{"compound": "KLiZnS2", "space_group": "I-4m2, no. 119", "system": "(100)-oriented surface, d_slab = 7.8 Å", "method": "MS2", "remark": "doubtful: it includes the strain energy of another functional's geometry", "specific surface energy [J m-2]": 0.47}
{"compound": "BAlN2", "space_group": "Pmn21, no. 31", "system": "(010)-oriented surface, d_slab = 20.2 Å", "method": "r²SCAN", "remark": "doubtful: it includes the strain energy of another functional's geometry", "specific surface energy [J m-2]": 6.13}
{"compound": "Ca2NH", "space_group": "P-3m1, no. 164", "system": "(10-10)-oriented surface, d_slab = 12.0 Å", "method": "GGA-PBEsol", "specific surface energy [J m-2]": 0.87}
{"compound": "cubic CdF2", "system": "(111)-oriented surface, d_slab = 6.3 Å", "method": "GGA-PBE", "specific surface energy [J m-2]": 0.32}
{"compound": "cubic SnTe", "system": "(110)-oriented surface, d_slab = 11.3 Å", "method": "PET-MAD-S 1.6 (machine-learned potential)", "specific surface energy [J m-2]": 0.39}
{"compound": "HfTi2C3", "space_group": "P-3m1, no. 164", "system": "(10-10)-oriented surface, d_slab = 8.2 Å", "method": "MACE-MPA-0 (machine-learned potential)", "specific surface energy [J m-2]": 3.70}
{"compound": "TaNb", "space_group": "Cmme, no. 67", "system": "(010)-oriented surface, d_slab = 4.7 Å", "method": "AM05", "specific surface energy [J m-2]": 2.62}
{"compound": "PbCdTe2", "space_group": "R-3m", "system": "(11-20) surface, 9.0 Å film", "method": "BLYP", "remark": "doubtful: it includes the strain energy of another functional's geometry", "specific surface energy [J m-2]": -0.08}
{"compound": "w-BN", "system": "(11-20)-oriented surface, d_slab = 7.7 Å", "method": "GGA-PBE", "specific surface energy [J m-2]": 2.16}
{"compound": "WMoSi4", "space_group": "C2/m, no. 12", "system": "(100)-oriented surface, d_slab = 7.9 Å", "method": "SevenNet-0 (machine-learned potential)", "specific surface energy [J m-2]": 1.23}
{"compound": "W2Si3Ge", "space_group": "Amm2, no. 38", "system": "(010)-oriented surface, d_slab = 9.2 Å", "method": "MACE-MPA-0 (machine-learned potential)", "specific surface energy [J m-2]": 1.73}
{"compound": "NiAuCu2In2", "space_group": "P3m1", "system": "(11-20) surface, 4.4 Å film", "method": "MACE-MPA-0 (machine-learned potential)", "specific surface energy [J m-2]": 0.67}
{"compound": "K2PdAs2", "space_group": "Cmcm, no. 63", "system": "(100)-oriented surface, d_slab = 6.6 Å", "method": "PET-MAD-S 1.6 (machine-learned potential)", "specific surface energy [J m-2]": 0.24}
{"compound": "MnFe2Co", "space_group": "P3m1, no. 156", "system": "(11-20)-oriented surface, d_slab = 3.7 Å", "method": "GGA-PBE", "remark": "doubtful: it includes the strain energy of another functional's geometry", "specific surface energy [J m-2]": 3.83}
{"compound": "Ni", "space_group": "Fm-3m", "system": "(001) surface, 3.5 Å film", "experimental value": "Ni (Fm-3m): mean surface energy = 1.94 J/m² (at melting point, in vacuum, zero creep)", "method": "ADP (force field)", "specific surface energy [J m-2]": 2.06}
{"compound": "BiSI", "space_group": "Pnma, no. 62", "system": "(010)-oriented surface, d_slab = 6.2 Å", "method": "GGA-PBE", "specific surface energy [J m-2]": 0.31}
{"compound": "MnVO4", "space_group": "P21/c, no. 14", "system": "(001)-oriented surface, d_slab = 7.3 Å", "method": "MACE-MPA-0 (machine-learned potential)", "specific surface energy [J m-2]": 0.69}
{"compound": "NiPt", "space_group": "R-3m, no. 166", "system": "(11-20)-oriented surface, d_slab = 9.4 Å", "method": "CHGNet 0.3.0 (machine-learned potential)", "specific surface energy [J m-2]": 1.46}
{"compound": "beta-Ge3N4", "space_group": "P63/m", "system": "(0001) surface, 7.7 Å film", "method": "GGA-PBE", "remark": "doubtful: it includes the strain energy of another functional's geometry", "specific surface energy [J m-2]": 1.95}
{"compound": "PdSe2", "space_group": "Pa-3, no. 205", "system": "(001)-oriented surface, d_slab = 9.4 Å", "method": "GGA-PBE", "specific surface energy [J m-2]": 0.20}
{"compound": "bcc V", "system": "(110)-oriented surface, d_slab = 10.5 Å", "experimental value": "V (bcc, Im-3m): mean surface energy = 2.5 J/m²", "method": "GGA-PBEsol", "specific surface energy [J m-2]": 2.69}
{"compound": "wurtzite InP", "space_group": "P63mc", "system": "(10-10) surface, 3.6 Å film", "experimental value": "InP (F-43m): surface energy = 0.86 J/m² ((110) face, fracture surface energy)", "method": "RPBE+D3", "remark": "doubtful: it includes the strain energy of another functional's geometry", "specific surface energy [J m-2]": 0.53}
{"compound": "MgInAl2Si2", "space_group": "Pmn21, no. 31", "system": "(100)-oriented surface, d_slab = 7.9 Å", "method": "PBE+D2", "remark": "doubtful: it includes the strain energy of another functional's geometry", "specific surface energy [J m-2]": 0.99}
{"compound": "Fe2B", "space_group": "I4/mcm, no. 140", "system": "(101)-oriented surface, d_slab = 8.0 Å", "method": "revPBE", "remark": "doubtful: it includes the strain energy of another functional's geometry", "specific surface energy [J m-2]": 2.77}